We ran DFT-r2SCAN on hydrogen interstitial defect in amorphous In-Ga-Mg oxide of metal composition In:Ga:Mg = 1:1:1 (averaged over O sites with 1 In + 3 Mg neighbours) (remark: a learned potential made the glass; not checked against measurements) and found that its energy relative to the average O site, charge +1 is -0.23 eV.